DFT results

gaseous In(SH), name: (sulfanyl)indium | ωB97X-D3(BJ) | interatomic distance d(In-S) 2.463 Å